Calculated properties

- germanium (100)-(2×1) surface whose dimers each carry one OH and one H, with OH always on the same side of the row, etch step (*Ge)2(*GeH)Ge(OH) + HCl(g) → (*Ge)(*GeH)GeCl(OH) + *GeH (HCl breaking the Ge-Ge back bond), at the Ge whose 2.45 Å bond ruptures, initially bound to O at 1.80 Å and to Ge at 2.44, 2.45 and 2.52 Å, lateral cell area 1.28 nm²: r2SCAN+rVV10 ΔE_ZPE for forming the product from the separated reactants 0.04 eV
- chlorinated α-Al2O3(0001) carrying 5.1 terminal Cl and 5.1 μ-OH groups per nm², reaction O-H* + InMe3 → O-InMe2* + CH4 (first ligand exchange), lateral cell size 1.37 nm²: r2SCAN+rVV10 ZPE(separated products) − ZPE(separated reactants) -0.06 eV
- amorphous carbon hydrogenated to 36 at.% H (model composition C96H54), reaction C-C + HBr → C-Br + H-C of one molecule with one C-C bond, typical homopolar bond of 1.57 Å, target C with 1 H and 3 C neighbours, departing C with 4 C neighbours making 98°, 104°, 121° with the bond: r2SCAN+rVV10 (remark: the glass is a bond-switching model; the product is barely a minimum) zero-point contribution to the energy of reaction (referenced to the isolated molecule and pristine glass) 0.19 eV
- β-Si3N4(0001) with 6.0 NH2 and 6.0 NH per nm², etch step (*N)2SiF2 + HCl(g) + NH3(g) → (*N)SiClF2 + *NH + NH3(g) (HCl breaking the Si-N back bond, with NH3 as the proton's relay; once the site has reacted with 1 HF; the site also has a dative bond to *NH2), 1.50 nm² cell: r2SCAN+rVV10 (remark: other bonds change too) ZPE(separated products) − ZPE(separated reactants) 0.12 eV
- otherwise H-passivated C(110) diamond surface, reaction Cl* + H* → HCl(g) (recombinative desorption) at two bonded surface atoms (C-Cl and C-H), lateral cell area of 1.07 nm²: r2SCAN+rVV10 ΔZPE of reaction (to separated products) -0.24 eV
- a-Ga2O3, reaction Ga-O + H2 → Ga-H + H-O of one molecule with one Ga-O bond, attack at the Ga of one GaO5 unit, 1.84 Å bond taken as typical, leaving O shared by 3 Ga at 99° and 129° to this bond: r2SCAN+rVV10 (remark: a learned potential made the glass; reducing the cations instead may be far more favourable; the attacked bond doesn't fully break) zero-point contribution to the energy of reaction (referenced to the isolated molecule and pristine glass) 0.22 eV
- LaF3(0001) slab, ligand transfer F* + AlCl(CH3)2 → CH3* + AlFCl(CH3), which hands CH3 to a top La atom (originally bonded to 9 F; already with 1 CH3 in place of as many F), A = 1.33 nm² per surface cell: r2SCAN+rVV10 (remark: the ligand ends on another atom) ΔE_ZPE for the reaction, from isolated reactants to isolated products -0.01 eV
- a-TeO2, reaction Te-O + HF → Te-F + H-O of one molecule with one Te-O bond, for one 2.13 Å Te–O bond chosen for its low-energy transition state, attacked Te coordinated by 4 O, leaving O by 2 Te, Te–O–Te angle 112°: r2SCAN+rVV10 (remark: a learned potential made the glass; the molecule splits at another bond first) zero-point contribution to the energy of reaction (referenced to the isolated molecule and pristine glass) 0.10 eV